First-principles data

r²SCAN predicts that NdPdSn in P-62m has a distance between the nearest palladium and tin atoms of 2.81 angstrom and a distance between the nearest neodymium and palladium atoms of 3.09 angstrom.